Simulation summary

* galena (PbS) (space group Fm-3m), (001) surface, 11.8 Å film: DFT (PBEsol) mean nearest-neighbor separation 2.720 Å, film thickness (nucleus to nucleus) 8.748 Å, minimum interatomic distance 2.713 Å
* magnesium orthostannate(100) (space group Pbam, orthorhombic), 7.8 Å film: DFT (PBEsol) E_surf 1.66 J m-2
* BeLiP(100) (space group P4/nmm, tetragonal), 3.6 Å film: DFT (PBE) IP 4.11 eV
* BaN₈Si₄Sr₃ (space group Cm, monoclinic): DFT (PBEsol) ΔH_f -1.31 eV atom⁻¹
* cadmium monoxide (space group F4̄3m, cubic): HSE06 hybrid DFT computed band gap 0.99 eV [experiment: CdO (Fm-3m): optical gap = 2.5 eV]
* GeHfSi₃Ti (space group C2, monoclinic): r2SCAN meta-GGA a-axis lattice constant 4.960 Å, b-axis length 8.526 Å, unit-cell parameter c 5.041 Å, density 6.857 g/cm^3, mean nearest-neighbor separation 2.603 Å, mean separation ⟨d⟩ between hafnium and its 10 closest neighbors 2.768 Å
* MgO₂Zn (space group P4̄m2, tetragonal), N_{O} center, 1 in 16: DFT (PBE) a-axis lattice constant 3.280 Å, unit-cell parameter c 4.589 Å, doped-site bond distance d_avg, averaged over the 4 nearest neighbours 2.023 Å, ΔV_atom/V_atom 0.579 %
* AlB2-type hafnium diboride (space group P6/mmm, hexagonal), neutral V_{Hf} center, 24-atom cell, B-rich: DFT (PBE) ΔE_f 2.31 eV